Simulation summary

an N vacancy in a stack of amorphous HfO2 sandwiched between TiN(111) electrodes, with an excess of 5.2 O per nm² (3.6 Å into the electrode, measured from interface 1, bonded to 6×Ti, 8.6×10¹³/cm²) was studied in GGA-PBEsol (remark: one site in one model; not checked against measurements), where its defect formation energy, EF set by the metal electrode, μ from the total energy of the N2 molecule equals 2.80 eV. a Ta vacancy in a stack of amorphous HfO2 between TaN(001) electrodes (at interface 1 in the electrode's terminating plane, bound to 5 N + 1 O, defect density 8.0×10¹³ per cm²) was studied in HSE (remark: one site in one model; a hybrid's energy for a metal is a doubtful reference; not checked against measurements), where its formation energy at the electrode's Fermi level (against bcc Ta) equals 0.42 eV.